First-principles data

crystal  space group  functional  remark  bulk modulus K [GPa]
BaPdSbO6  P312, #149  MACE-MPA-0 (machine-learned potential)  -  81
In3Ga2P3Sb2  Cm, #8  PET-OMat-S (machine-learned potential)  -  51
Rb5CuBiSb  R3m, #160  PET-OMat-S+D3(BJ) (machine-learned potential)  -  15
Rh4NiSi2  R-3m, #166  PBEsol  -  240
Ta2WMn  Pmma, #51  r2SCAN  -  252
Ga3AlSb2As2  Amm2, #38  MACE-MPA-0 (machine-learned potential)  -  53
CsKPtTe2  Imm2, #44  r2SCAN  -  24
LaSbO4  I4_1/a, #88  SevenNet-0 (machine-learned potential)  -  113
Ca4MgTeS4  Immm  SevenNet-0 (machine-learned potential)  -  51
Pd9Sn2Bi  P4/mmm, #123  PET-OMAD-S (machine-learned potential)  -  154
Zn5CdS5Se  P2, #3  Stillinger-Weber (force field)  -  81
HfTaNb  P3m1  PET-OMAD-S (machine-learned potential)  -  133
LaTiNi2Ge2  P-3m1, #164  PBEsol  -  126
CrSeI  Pmmn, #59  rVV10  -  30
K4Pd2Te3Se  Cm, #8  HSE06  -  24
Co3IrGa4  Pmmm  PBEsol  -  209
In2AlAs3  C2221  PBEsol  -  61
Sc6PtSe2  P-62m, #189  PBEsol  -  88
Sr2Zn2InGa5  C2, #5  r2SCAN  -  55
Ba2Ir2BGe2  C2/m, #12  PET-OMAD-S (machine-learned potential)  -  55
FeCo3Pd2  P-3m1, #164  MACE-MPA-0 (machine-learned potential)  -  172
ScTiPd2  P4/mmm  PET-OMat-S (machine-learned potential)  -  121
CaRuC  P4/nmm, #129  r2SCAN  doubtful  61
Cd2Zn3Se2Te3  Cm, #8  PBEsol  -  51
SrPd4Si2  P4_2/mnm, #136  PET-OMAD-S (machine-learned potential)  -  136
La5Sn2Ge  Pbam  PET-OMat-S (machine-learned potential)  -  45
SrMg2Zn2  I4/mmm  PET-MAD-S 1.6 (machine-learned potential)  -  37
BaHfP2  C2/m, #12  r2SCAN  -  77
LaY2In3Se6  C2/m, #12  r2SCAN  -  39
PtAl2In2Ga  P-4m2, #115  r2SCAN  -  83
AlInCu  Ima2, #46  MACE-MPA-0 (machine-learned potential)  -  74
TiNb5C2As2  Amm2  PET-MAD-S 1.6 (machine-learned potential)  -  176